DFT-HSE06 predicts that LiY7Ni7TiF40 in P1, No. 1 has a density of 3.89 g/cm3 and a signed distance to the hull of all other phases (positive above) of 54 meV atom⁻¹.
DFT-r2SCAN gives Hf3TaMo4C8 in P63/mmc, No. 194 a density of 11.24 g/cm3, a signed distance to the hull of all other phases (positive above) of 35 meV atom⁻¹, a cohesive energy of 7.46 eV atom⁻¹ and a DOS at EF of 0.18 per eV per atom.
DFT-r2SCAN predicts that NaSrSb in P-62m, No. 189 has a density of 4.03 g/cm3, a signed distance to the hull of all other phases (positive above) of -76 meV atom⁻¹ and a cohesive energy of 2.84 eV atom⁻¹.
r2SCAN+rVV10 predicts that ZnGe4(AsO4)6 in R-3, No. 148 has a density of 4.65 g/cm3, a signed distance to the hull of all other phases (positive above) of 45 meV atom⁻¹ and a cohesive energy of 4.49 eV atom⁻¹.
r2SCAN+rVV10 predicts that Ba2(BO3)I in P-3m1, No. 164 has a density of 4.91 g/cm3, a signed distance to the hull of all other phases (positive above) of -12 meV atom⁻¹ and a cohesive energy of 5.86 eV atom⁻¹.
DFT-r2SCAN gives WP2 in Cmc21 a density of 9.21 g/cm3, a cohesive energy of 5.32 eV atom⁻¹ and a DOS at EF of 0.176 per eV per atom. As measured, it has a density of 9.17 g/cm³ (MoP2 type).
DFT-r2SCAN gives Li2Hf6Os5Cu2Sb6 in C2, No. 5 a density of 12.50 g/cm3, a signed distance to the hull of all other phases (positive above) of 103 meV atom⁻¹ and a cohesive energy of 5.43 eV atom⁻¹.
r2SCAN+rVV10 predicts that K3Mg2F7 in I4/mmm has a density of 3.04 g/cm3, a signed distance to the hull of all other phases (positive above) of 0 meV atom⁻¹ and a cohesive energy of 4.57 eV atom⁻¹.
DFT-r2SCAN predicts that HfGa in Cmcm, No. 63 has a density of 11.20 g/cm3, a signed distance to the hull of all other phases (positive above) of -40 meV atom⁻¹, a cohesive energy of 5.24 eV atom⁻¹ and a DOS at EF of 0.45 per eV per atom.
r2SCAN+rVV10 gives Cs2PtTe2S in C2/m, No. 12 a density of 5.51 g/cm3, a signed distance to the hull of all other phases (positive above) of 63 meV atom⁻¹ and a cohesive energy of 3.51 eV atom⁻¹.
r2SCAN+rVV10 gives Ge2SeS in Pmn21 a density of 4.75 g/cm3, a signed distance to the hull of all other phases (positive above) of 31 meV atom⁻¹ and a cohesive energy of 3.72 eV atom⁻¹.
r2SCAN+rVV10 predicts that Sr4Sb2S in I-42d has a density of 4.53 g/cm3, a signed distance to the hull of all other phases (positive above) of 50 meV atom⁻¹ and a cohesive energy of 3.91 eV atom⁻¹.
r2SCAN+rVV10 gives MgCd3TeS3 in P3m1, No. 156 a density of 4.57 g/cm3, a signed distance to the hull of all other phases (positive above) of 60 meV atom⁻¹ and a cohesive energy of 3.08 eV atom⁻¹.
DFT-r2SCAN predicts that lithium antimonate (LiSbO3) in R-3, No. 148 has a density of 5.19 g/cm3 and a signed distance to the hull of all other phases (positive above) of 30 meV atom⁻¹.
PBE0 predicts that TlCa16Si7O31F in Pm, No. 6 has a density of 3.28 g/cm3 and a signed distance to the hull of all other phases (positive above) of 38 meV atom⁻¹.
DFT-r2SCAN predicts that Ba10La2Cu3O6N6 in Immm has a density of 6.02 g/cm3, a signed distance to the hull of all other phases (positive above) of 78 meV atom⁻¹, a cohesive energy of 4.76 eV atom⁻¹ and a DOS at EF of 0.28 per eV per atom.
DFT-PBEsol gives Pr2PdSnO7 in Imma, No. 74 a density of 7.05 g/cm3.
DFT-PBEsol predicts that Ta2CdC in R-3m, No. 166 has a density of 13.25 g/cm3, a signed distance to the hull of all other phases (positive above) of 70 meV atom⁻¹ and a DOS at EF of 0.36 per eV per atom.
DFT-r2SCAN gives Ba2HgTe2 in P4/nmm, No. 129 a density of 5.98 g/cm3, a signed distance to the hull of all other phases (positive above) of 65 meV atom⁻¹ and a cohesive energy of 3.44 eV atom⁻¹.
DFT-r2SCAN predicts that Pt6Si2As in I4/mmm has a density of 14.95 g/cm3, a signed distance to the hull of all other phases (positive above) of 64 meV atom⁻¹, a cohesive energy of 5.70 eV atom⁻¹ and a DOS at EF of 0.27 per eV per atom.
DFT-r2SCAN predicts that Cu24PbGe7 in Imm2 has a density of 9.15 g/cm3, a signed distance to the hull of all other phases (positive above) of 51 meV atom⁻¹, a cohesive energy of 3.81 eV atom⁻¹ and a DOS at EF of 0.26 per eV per atom.
DFT (LDA) predicts that Ti3Si2 in P63mc, No. 186 has a density of 4.56 g/cm3, a signed distance to the hull of all other phases (positive above) of 21 meV atom⁻¹ and a DOS at EF of 0.68 per eV per atom.
DFT-HSE06 predicts that SrZn7Ge8As16 in P-4 has a density of 5.07 g/cm3 and a signed distance to the hull of all other phases (positive above) of 82 meV atom⁻¹.
DFT-r2SCAN gives LiBaAl3N4 in I41/a, No. 88 a density of 4.30 g/cm3, a signed distance to the hull of all other phases (positive above) of 32 meV atom⁻¹ and a cohesive energy of 5.02 eV atom⁻¹.